DFT results

HSE06+D3 predicts that (NH4)8(BrO4)(IO4)7 (C2, no. 5) has a D_calc of 3.04 g/cm3.